DFT results

Task: estimate the binary-encounter-Bethe (BEB) theory on Hartree-Fock orbitals with an ωB97M-V threshold result for gaseous GaMe(Me-amd) (name: (N,N'-dimethylacetamidinato)(methyl)gallium) (remark: not checked against measurements).
Answer: total electron-impact ionization cross section at 50 eV 18.8 Å², total electron-impact ionization cross section at 70 eV 20.0 Å², total electron-impact ionization cross section at 100 eV 19.5 Å², total electron-impact ionization cross section at 200 eV 15.7 Å², total electron-impact ionization cross section at 500 eV 9.45 Å² and total electron-impact ionization cross section at 1000 eV 5.82 Å²

Q: What does binary-encounter-Bethe (BEB) theory on Hartree-Fock orbitals with an ωB97M-V threshold give for gaseous Sn(OAc) (name: (acetato)tin) (remark: not checked against measurements)?
A: The total electron-impact ionization cross section at 50 eV is 10.3 Å², the total electron-impact ionization cross section at 70 eV is 10.8 Å², the total electron-impact ionization cross section at 100 eV is 10.5 Å², the total electron-impact ionization cross section at 200 eV is 8.39 Å², the total electron-impact ionization cross section at 500 eV is 4.98 Å² and the total electron-impact ionization cross section at 1000 eV is 3.03 Å².

Q: What does binary-encounter-Bethe (BEB) theory on Hartree-Fock orbitals with an ωB97M-V threshold give for gaseous GaMe(OtBu) (name: (tert-butoxo)(methyl)gallium) (remark: not checked against measurements)?
A: The total electron-impact ionization cross section at 50 eV is 16.6 Å², the total electron-impact ionization cross section at 70 eV is 17.9 Å², the total electron-impact ionization cross section at 100 eV is 17.6 Å², the total electron-impact ionization cross section at 200 eV is 14.2 Å², the total electron-impact ionization cross section at 500 eV is 8.60 Å² and the total electron-impact ionization cross section at 1000 eV is 5.31 Å².

Q: What does binary-encounter-Bethe (BEB) theory on Hartree-Fock orbitals with an ωB97M-V threshold give for gaseous IrCp(CO)(PF3) (name: carbonyl(cyclopentadienyl)(trifluorophosphine)iridium) (remark: not checked against measurements; Hartree-Fock's electronic state may differ from DFT's)?
A: The total electron-impact ionization cross section at 50 eV is 20.3 Å², the total electron-impact ionization cross section at 70 eV is 22.4 Å², the total electron-impact ionization cross section at 100 eV is 22.6 Å², the total electron-impact ionization cross section at 200 eV is 19.0 Å², the total electron-impact ionization cross section at 500 eV is 11.7 Å² and the total electron-impact ionization cross section at 1000 eV is 7.25 Å².

Q: What does binary-encounter-Bethe (BEB) theory on Hartree-Fock orbitals with an ωB97M-V threshold give for gaseous Ti(NEtMe)2 (name: bis(ethylmethylamido)titanium) (remark: not checked against measurements; Hartree-Fock's electronic state may differ from DFT's)?
A: The total electron-impact ionization cross section at 50 eV is 23.5 Å², the total electron-impact ionization cross section at 70 eV is 25.0 Å², the total electron-impact ionization cross section at 100 eV is 24.4 Å², the total electron-impact ionization cross section at 200 eV is 19.4 Å², the total electron-impact ionization cross section at 500 eV is 11.5 Å² and the total electron-impact ionization cross section at 1000 eV is 6.96 Å².

Q: What does binary-encounter-Bethe (BEB) theory on Hartree-Fock orbitals with an ωB97M-V threshold give for gaseous GaMe(NHMe) (name: methyl(methylamido)gallium) (remark: not checked against measurements)?
A: The total electron-impact ionization cross section at 50 eV is 10.8 Å², the total electron-impact ionization cross section at 70 eV is 11.4 Å², the total electron-impact ionization cross section at 100 eV is 11.1 Å², the total electron-impact ionization cross section at 200 eV is 8.89 Å², the total electron-impact ionization cross section at 500 eV is 5.40 Å² and the total electron-impact ionization cross section at 1000 eV is 3.36 Å².

Q: What does binary-encounter-Bethe (BEB) theory on Hartree-Fock orbitals with an ωB97M-V threshold give for gaseous MoCpBr (name: bromo(cyclopentadienyl)molybdenum) (remark: not checked against measurements; Hartree-Fock's electronic state may differ from DFT's)?
A: The total electron-impact ionization cross section at 50 eV is 19.0 Å², the total electron-impact ionization cross section at 70 eV is 19.7 Å², the total electron-impact ionization cross section at 100 eV is 19.0 Å², the total electron-impact ionization cross section at 200 eV is 14.9 Å², the total electron-impact ionization cross section at 500 eV is 8.64 Å² and the total electron-impact ionization cross section at 1000 eV is 5.22 Å².

Task: estimate the binary-encounter-Bethe (BEB) theory on Hartree-Fock orbitals with an ωB97M-V threshold result for gaseous 4-FC6H4NH2 (name: 4-fluoroaniline) (remark: not checked against measurements).
Answer: total electron-impact ionization cross section at 50 eV 13.7 Å², total electron-impact ionization cross section at 70 eV 14.9 Å², total electron-impact ionization cross section at 100 eV 14.8 Å², total electron-impact ionization cross section at 200 eV 12.1 Å², total electron-impact ionization cross section at 500 eV 7.27 Å² and total electron-impact ionization cross section at 1000 eV 4.46 Å²

Q: What does binary-encounter-Bethe (BEB) theory on Hartree-Fock orbitals with an ωB97M-V threshold give for gaseous ZrCl(NH2)2 (name: diamidochlorozirconium) (remark: not checked against measurements; Hartree-Fock's electronic state may differ from DFT's)?
A: The total electron-impact ionization cross section at 50 eV is 12.4 Å², the total electron-impact ionization cross section at 70 eV is 13.0 Å², the total electron-impact ionization cross section at 100 eV is 12.6 Å², the total electron-impact ionization cross section at 200 eV is 9.94 Å², the total electron-impact ionization cross section at 500 eV is 5.81 Å² and the total electron-impact ionization cross section at 1000 eV is 3.52 Å².

Task: estimate the binary-encounter-Bethe (BEB) theory on Hartree-Fock orbitals with an ωB97M-V threshold result for gaseous MoCp2(NH2)2 (name: diamidobis(cyclopentadienyl)molybdenum) (remark: not checked against measurements; Hartree-Fock's electronic state may differ from DFT's).
Answer: total electron-impact ionization cross section at 50 eV 31.3 Å², total electron-impact ionization cross section at 70 eV 33.0 Å², total electron-impact ionization cross section at 100 eV 32.0 Å², total electron-impact ionization cross section at 200 eV 25.4 Å², total electron-impact ionization cross section at 500 eV 14.9 Å² and total electron-impact ionization cross section at 1000 eV 9.04 Å²

Q: What does binary-encounter-Bethe (BEB) theory on Hartree-Fock orbitals with an ωB97M-V threshold give for gaseous Nb(NtBu)(OH) (name: (tert-butylimido)(hydroxo)niobium) (remark: not checked against measurements; Hartree-Fock's electronic state may differ from DFT's; a ground state's spin is unsure)?
A: The total electron-impact ionization cross section at 50 eV is 18.5 Å², the total electron-impact ionization cross section at 70 eV is 19.5 Å², the total electron-impact ionization cross section at 100 eV is 19.1 Å², the total electron-impact ionization cross section at 200 eV is 15.2 Å², the total electron-impact ionization cross section at 500 eV is 9.00 Å² and the total electron-impact ionization cross section at 1000 eV is 5.47 Å².

Q: What does binary-encounter-Bethe (BEB) theory on Hartree-Fock orbitals with an ωB97M-V threshold give for gaseous Mo(CO)(NO) (name: carbonyl(nitrosyl)molybdenum) (remark: not checked against measurements; its ionization threshold is unsure; Hartree-Fock's electronic state may differ from DFT's; a ground state's spin is unsure)?
A: The total electron-impact ionization cross section at 50 eV is 9.82 Å², the total electron-impact ionization cross section at 70 eV is 10.6 Å², the total electron-impact ionization cross section at 100 eV is 10.7 Å², the total electron-impact ionization cross section at 200 eV is 8.94 Å², the total electron-impact ionization cross section at 500 eV is 5.49 Å² and the total electron-impact ionization cross section at 1000 eV is 3.39 Å².

Q: What does binary-encounter-Bethe (BEB) theory on Hartree-Fock orbitals with an ωB97M-V threshold give for gaseous Cu(thd) (name: (2,2,6,6-tetramethyl-3,5-heptanedionato)copper) (remark: not checked against measurements; its ionization threshold is unsure; Hartree-Fock's electronic state may differ from DFT's)?
A: The total electron-impact ionization cross section at 50 eV is 26.7 Å², the total electron-impact ionization cross section at 70 eV is 29.6 Å², the total electron-impact ionization cross section at 100 eV is 30.1 Å², the total electron-impact ionization cross section at 200 eV is 25.6 Å², the total electron-impact ionization cross section at 500 eV is 16.0 Å² and the total electron-impact ionization cross section at 1000 eV is 9.97 Å².

Q: What does binary-encounter-Bethe (BEB) theory on Hartree-Fock orbitals with an ωB97M-V threshold give for gaseous CrMe (name: methylchromium) (remark: not checked against measurements; Hartree-Fock's electronic state may differ from DFT's)?
A: The total electron-impact ionization cross section at 50 eV is 6.90 Å², the total electron-impact ionization cross section at 70 eV is 7.11 Å², the total electron-impact ionization cross section at 100 eV is 6.88 Å², the total electron-impact ionization cross section at 200 eV is 5.55 Å², the total electron-impact ionization cross section at 500 eV is 3.36 Å² and the total electron-impact ionization cross section at 1000 eV is 2.07 Å².

Q: What does binary-encounter-Bethe (BEB) theory on Hartree-Fock orbitals with an ωB97M-V threshold give for gaseous Cu(vtms) (name: (vinyltrimethylsilane)copper) (remark: not checked against measurements; Hartree-Fock's electronic state may differ from DFT's)?
A: The total electron-impact ionization cross section at 50 eV is 17.6 Å², the total electron-impact ionization cross section at 70 eV is 18.7 Å², the total electron-impact ionization cross section at 100 eV is 18.4 Å², the total electron-impact ionization cross section at 200 eV is 15.2 Å², the total electron-impact ionization cross section at 500 eV is 9.36 Å² and the total electron-impact ionization cross section at 1000 eV is 5.84 Å².

Task: estimate the binary-encounter-Bethe (BEB) theory on Hartree-Fock orbitals with an ωB97M-V threshold result for gaseous InMe(iBu) (name: isobutyl(methyl)indium) (remark: not checked against measurements).
Answer: total electron-impact ionization cross section at 50 eV 17.4 Å², total electron-impact ionization cross section at 70 eV 18.3 Å², total electron-impact ionization cross section at 100 eV 17.7 Å², total electron-impact ionization cross section at 200 eV 14.1 Å², total electron-impact ionization cross section at 500 eV 8.33 Å² and total electron-impact ionization cross section at 1000 eV 5.08 Å²

Q: What does binary-encounter-Bethe (BEB) theory on Hartree-Fock orbitals with an ωB97M-V threshold give for gaseous BaS (name: barium monosulfide) (remark: not checked against measurements; too low, as an outer core shell is left out)?
A: The total electron-impact ionization cross section at 50 eV is 14.3 Å², the total electron-impact ionization cross section at 70 eV is 13.0 Å², the total electron-impact ionization cross section at 100 eV is 11.2 Å², the total electron-impact ionization cross section at 200 eV is 7.50 Å², the total electron-impact ionization cross section at 500 eV is 3.89 Å² and the total electron-impact ionization cross section at 1000 eV is 2.24 Å².

Task: estimate the binary-encounter-Bethe (BEB) theory on Hartree-Fock orbitals with an ωB97M-V threshold result for gaseous Fe(CO)3(OH2) (name: aquatricarbonyliron) (remark: not checked against measurements; Hartree-Fock's electronic state may differ from DFT's).
Answer: total electron-impact ionization cross section at 50 eV 11.2 Å², total electron-impact ionization cross section at 70 eV 12.7 Å², total electron-impact ionization cross section at 100 eV 13.1 Å², total electron-impact ionization cross section at 200 eV 11.6 Å², total electron-impact ionization cross section at 500 eV 7.48 Å² and total electron-impact ionization cross section at 1000 eV 4.72 Å²

Q: What does binary-encounter-Bethe (BEB) theory on Hartree-Fock orbitals with an ωB97M-V threshold give for gaseous Y(NH2)2 (name: diamidoyttrium) (remark: not checked against measurements; Hartree-Fock's electronic state may differ from DFT's)?
A: The total electron-impact ionization cross section at 50 eV is 10.5 Å², the total electron-impact ionization cross section at 70 eV is 10.7 Å², the total electron-impact ionization cross section at 100 eV is 10.1 Å², the total electron-impact ionization cross section at 200 eV is 7.84 Å², the total electron-impact ionization cross section at 500 eV is 4.55 Å² and the total electron-impact ionization cross section at 1000 eV is 2.75 Å².

Task: estimate the binary-encounter-Bethe (BEB) theory on Hartree-Fock orbitals with an ωB97M-V threshold result for gaseous OsCp2 (name: bis(cyclopentadienyl)osmium) (remark: not checked against measurements; Hartree-Fock's electronic state may differ from DFT's).
Answer: total electron-impact ionization cross section at 50 eV 28.1 Å², total electron-impact ionization cross section at 70 eV 29.3 Å², total electron-impact ionization cross section at 100 eV 28.2 Å², total electron-impact ionization cross section at 200 eV 22.2 Å², total electron-impact ionization cross section at 500 eV 13.0 Å² and total electron-impact ionization cross section at 1000 eV 7.86 Å²

Task: estimate the binary-encounter-Bethe (BEB) theory on Hartree-Fock orbitals with an ωB97M-V threshold result for gaseous Cu(nacnac)(NH3) (name: ammine(N,N'-dimethyl-2,4-pentanediiminato)copper) (remark: not checked against measurements; Hartree-Fock's electronic state may differ from DFT's).
Answer: total electron-impact ionization cross section at 50 eV 25.3 Å², total electron-impact ionization cross section at 70 eV 27.4 Å², total electron-impact ionization cross section at 100 eV 27.3 Å², total electron-impact ionization cross section at 200 eV 22.9 Å², total electron-impact ionization cross section at 500 eV 14.2 Å² and total electron-impact ionization cross section at 1000 eV 8.86 Å²

Q: What does binary-encounter-Bethe (BEB) theory on Hartree-Fock orbitals with an ωB97M-V threshold give for gaseous CrCp2 (name: bis(cyclopentadienyl)chromium) (remark: not checked against measurements; Hartree-Fock's electronic state may differ from DFT's)?
A: The total electron-impact ionization cross section at 50 eV is 23.5 Å², the total electron-impact ionization cross section at 70 eV is 25.0 Å², the total electron-impact ionization cross section at 100 eV is 24.5 Å², the total electron-impact ionization cross section at 200 eV is 19.7 Å², the total electron-impact ionization cross section at 500 eV is 11.8 Å² and the total electron-impact ionization cross section at 1000 eV is 7.18 Å².

Task: estimate the binary-encounter-Bethe (BEB) theory on Hartree-Fock orbitals with an ωB97M-V threshold result for gaseous Zn(acac) (name: (acetylacetonato)zinc) (remark: not checked against measurements).
Answer: total electron-impact ionization cross section at 50 eV 14.5 Å², total electron-impact ionization cross section at 70 eV 15.8 Å², total electron-impact ionization cross section at 100 eV 15.9 Å², total electron-impact ionization cross section at 200 eV 13.4 Å², total electron-impact ionization cross section at 500 eV 8.36 Å² and total electron-impact ionization cross section at 1000 eV 5.25 Å²

Task: estimate the binary-encounter-Bethe (BEB) theory on Hartree-Fock orbitals with an ωB97M-V threshold result for gaseous InMe(dmae) (name: (2-dimethylaminoethoxo)(methyl)indium) (remark: not checked against measurements).
Answer: total electron-impact ionization cross section at 50 eV 19.1 Å², total electron-impact ionization cross section at 70 eV 20.6 Å², total electron-impact ionization cross section at 100 eV 20.3 Å², total electron-impact ionization cross section at 200 eV 16.6 Å², total electron-impact ionization cross section at 500 eV 10.0 Å² and total electron-impact ionization cross section at 1000 eV 6.16 Å²